Calculated properties

Within ωB97M-V/SMD//B3LYP-D4 with no outer waters, aqueous [VOF(OH)2(H2O)]⁻ (distorted trigonal bipyramidal, doublet) is found to have a Wiberg bond index (WBI) between V and F of 0.50, a V–oxo Wiberg bond index of 1.80, a Wiberg bond order of the V–hydroxide bond of 0.62 and a V–O(H2O) WBI of 0.26.